Calculated properties

At the r2SCAN+D4 level, the (100) surface of anti-K2NiF4-type K4OBr2 (10.2 Å slab) shows a VBM depth below vacuum of 2.66 eV.
According to LDA, the (001) surface of NbGaF6 (Fm-3m, #225) (13.4 Å slab) has a VBM depth below vacuum of 7.59 eV.
At the r2SCAN level, the (100) surface of BeAg2SnS4 (I-42m, #121) (10.5 Å slab) shows a VBM depth below vacuum of 5.53 eV.
According to LDA, a sheet of CaS2C2O6F6 (R-3) (1 layer) has a VBM depth below vacuum of 7.78 eV.